## Cl-substituted SnO₂ (P42/mnm, O-site dopant fraction x = 2.08%, N_Cl = 1.1×10²¹ cm⁻³), ordered neutral dopants, lattice constants fixed at pristine r2SCAN values, dopant site symmetry mm2, SOC neglected
r2SCAN results
remark: the same calculation in HSE06 missed its lab check; another form is close in energy, and other methods may prefer it
band-filling shift of the absorption edge for as many electrons in the rigid bands of the dopant-free host: 1.486 eV
optical effective mass m*_opt from rigidly filling the undoped host's conduction band with as many electrons: 0.405 m_e
rigid-band unscreened plasma energy of the pristine host at equal electron density: 1.98 eV

## GaAs (F-43m) with a substitutional silicon concentration of 1.4×10²¹ cm⁻³ (6.25% of the arsenic sublattice), neutral dopants on a regular lattice, r2SCAN cell of the dopant-free crystal, SOC off
LAK on r2SCAN geometries results
remark: the same calculation in HSE06 missed its lab check
blue shift of the absorption edge: 0.603 eV
hole optical effective mass: 0.444 m_e
unscreened free-carrier plasma energy: 2.06 eV